{"formula": "Sc3SeP2", "sg": "Immm", "xc": "WC", "volume [Å³ per atom]": 18.7}